Calculated properties

tetragonal RbSrNb2O6 (space group No. 123); r2SCAN+rVV10; variation of reflectance R with polarisation at 633 nm: 1 points
tetragonal CuZn2GaTe4 (space group No. 121); DFT (r2SCAN); high-frequency dielectric constant: 9.37
tetragonal TiTaO4 (space group No. 109); r2SCAN+DMFT at 600 K with no U on the anions, paramagnetic, at long wavelengths; DMFT refractive index n in the long-wavelength limit: 2.391
hexagonal CuSb (space group No. 194); the RPA on formation and cohesion (on r2SCAN's orbitals); RPA formation energy: 0.01 eV atom⁻¹; cohesive energy E_coh from ACFDT-RPA: 2.99 eV atom⁻¹
orthorhombic InGaTe (space group No. 74); hybrid DFT (HSE06); volume: 29.0 A^3/atom
tetragonal Ba2Ca2P2O (space group No. 139), (001) facet; r2SCAN+rVV10; ionisation energy: 2.37 eV
tetragonal AgZn2AlTe4 (space group No. 121); strained cells' levels (r2SCAN, without spin-orbit coupling); deformation potential constant for holes: 1.8 eV
rhombohedral Ca3FeRhO6 (space group No. 167), gap: G0W0, wavelength: 193, period: 100, width: 30, height: 200; Meep, on r2SCAN with the gap of VASP's G0W0@r2SCAN; WGP ER (λ = 193 nm): 43.2 dB; WGP transmittance at 193 nm: 8 %